Computed values

Calculations on Rb2SrV2O6 [I4/mmm] with r2SCAN meta-GGA yield a magnetic moment per atom of 0.0 μB per atom.
Calculations on Fe3SnGe2 [P6/mmm] with DFT (PBEsol) yield a largest local moment of 1.30 μ_B, a μ0M of 0.00 T, an abs(P(EF)) of 0.00 % and an E(lowest non-FM order) − E(FM) of -11 meV per magnetic atom.
Calculations on Mg2Ti3Pd17Au6 [R-3m, No. 166] with r2SCAN meta-GGA yield a density of 12.20 g cm⁻³, a decomposition energy ΔEd (compound minus competing phases) of 27 meV atom⁻¹, an atomization energy per atom of 4.31 eV/atom and a D(EF) of 0.41 per eV per atom.
With r2SCAN meta-GGA, we obtain for a (01-11)-oriented surface of Mg3Nb6O11 [P-3m1, No. 164] (remark: may be polar) an E_surf of 1.7 J/m^2.
With r2SCAN+D4, we obtain for CuPt2Se6 [P-31m, No. 162] a magnetic moment per atom of 0.0 μB per atom.
With r2SCAN meta-GGA, we obtain for calcite-type zinc carbonate a density of 4.46 g cm⁻³, a decomposition energy ΔEd (compound minus competing phases) of -100 meV atom⁻¹ and an atomization energy per atom of 5.10 eV/atom. Experimentally, ZnCO3 (R-3c) has a density of 4.434 g/cm³ (hexagonal).
Calculations on Ta2WN5 [C2/m] with r2SCAN meta-GGA yield a bulk modulus K of 249 GPa.
Calculations on MoGeSb [P4/nmm, No. 129] with DFT (PBEsol) yield a volume of 18 Å3/atom.
With r2SCAN meta-GGA, we obtain for a (100)-oriented surface of LiCuGaAlS4 [I-4, No. 82] an E_surf of 0.8 J/m^2.
With r2SCAN+rVV10, we obtain for Bi12SbO20 [I23] a density of 9.19 g cm⁻³ and an atomization energy per atom of 4.07 eV/atom.
Calculations on NiGa2 [Fm-3m, No. 225] with r2SCAN meta-GGA yield a density of 7.39 g cm⁻³, an atomization energy per atom of 3.76 eV/atom and a D(EF) of 0.39 per eV per atom.
Calculations on NaLiAl2TiSi3O12 [P21, No. 4] with r2SCAN meta-GGA yield a volume of 11 Å3/atom.